According to GGA-PBEsol, YRuRhSn(110) surface (F-43m) (d_slab = 9.2 Å) has a work function φ of 3.88 eV.

According to SOGGA, Zr₃NO(0001) surface (R-3) (d_slab = 10.4 Å) has a work function φ of 4.10 eV.

According to HLE17, a (100) film of Pt2Al (about 11 Å thick) has a work function φ of 5.30 eV.

According to HSE, CuAlGe(110) surface (F-43m) (d_slab = 8.1 Å) (remark: doubtful) has a work function φ of 4.43 eV.

At the HSE level, Ti₂Cr₂C₃(110) surface (C2/m) (d_slab = 11.3 Å) shows a work function φ of 2.93 eV.

At the HSE level, Mo₂CSi(11-20) surface (P-6m2) (d_slab = 7.4 Å) shows a work function φ of 4.20 eV.

According to r²SCAN, a (10-10) film of Hf3RhPd2Al3 (about 12 Å thick (on the ordered crystal's own axes)) has a work function φ of 4.00 eV.

According to HSE, V₅Cr₄(110) surface (I4/mmm) (d_slab = 12.3 Å) has a work function φ of 4.99 eV.

According to r2SCAN+SOC, HfNb₂C₃(10-10) surface (P-3m1) (d_slab = 8.3 Å) has a work function φ of 4.28 eV.

At the GGA-PBEsol level, Cu₂Zn₃(010) surface (Fdd2) (d_slab = 9.2 Å) shows a work function φ of 4.49 eV.

At the GGA-PBEsol level, antimony substituting for selenium in a sheet of Nb₂WS₄Se₂ (substitution level 1/8) (remark: doubtful) shows a work function φ of 5.76 eV.

According to r2SCAN+rVV10, a freestanding sheet of GaAl₃N₃Sb (P3m1) (1 monolayer) (remark: doubtful: the differences between the cells may be largely numerical noise or rounding) has a work function φ of 4.72 eV.

According to TASK, the (010) surface of TiW (Cmme) (4.5 Å film) has a work function φ of 4.42 eV.

According to GGA-PBEsol, the (110) surface of Mg3RhCu2 (P4/mmm) (8.9 Å film) has a work function φ of 4.01 eV.

At the r²SCAN level, Ti₄SiC₂As(11-20) surface (P-6m2) (d_slab = 7.7 Å) shows a work function φ of 3.83 eV.

At the BLYP level, Mg₂IrZn₂(001) surface (C2/c) (d_slab = 13.2 Å) shows a work function φ of 2.96 eV.

According to GGA-PBEsol, Ni₂CuIn(100) surface (I4/mmm) (d_slab = 7.7 Å) has a work function φ of 4.56 eV.

At the HSE12s level, Ni₂CuSn₄(10-11) surface (R-3m) (d_slab = 10.7 Å) shows a work function φ of 4.43 eV.

At the r2SCAN+D3(BJ) level, Ca₅PdAg₄(101) surface (P4/mmm) (d_slab = 3.5 Å) shows a work function φ of 3.11 eV.

According to HISS, the (110) surface of Ge2C (I41/amd) (3.7 Å film) has a work function φ of 5.01 eV.

According to r²SCAN, a (110) slab of TiIrO₄ (~9 Å slab cut parallel to the {100} planes of the tetragonal parent structure) has a work function φ of 6.85 eV.

According to HSE, the (110) surface of Au3Sn2Bi2 (C2/m) (8.1 Å film) has a work function φ of 4.14 eV.

According to DFT-LDA, ZrNb₂MoN₄(11-20) surface (P3m1) (d_slab = 4.5 Å) has a work function φ of 3.63 eV.

At the DFT-LDA level, the (111) surface of Ti6In2O (Fm-3m) (19.1 Å film) shows a work function φ of 4.56 eV.

According to DFT-LDA, MgPdAuZn(110) surface (F-43m) (d_slab = 11.1 Å) has a work function φ of 4.63 eV.

At the GGA-PBEsol level, ZrNbNiP(010) surface (P2₁/m) (d_slab = 7.1 Å) shows a work function φ of 3.88 eV.

According to HSE, LaPd₅Al₂(100) surface (I4/mmm) (d_slab = 6.2 Å) has a work function φ of 3.90 eV.

At the r²SCAN level, PdAu₃In₃Sn₃(11-20) surface (P3m1) (d_slab = 8.9 Å) shows a work function φ of 4.39 eV.

At the GGA-PBEsol level, MgLaZn₂In(100) surface (I-4m2) (d_slab = 6.6 Å) shows a work function φ of 3.70 eV.

According to HSE, Fe₅Sn(10-10) surface (P-3m1) (d_slab = 10.6 Å) has a work function φ of 3.64 eV.

According to r2SCAN+rVV10, the (110) surface of WMo2Cr (P4/mmm) (6.5 Å film) has a work function φ of 4.85 eV.

At the HSEsol level, Co₃Pt₅(110) surface (P4/mmm) (d_slab = 7.6 Å) shows a work function φ of 5.08 eV.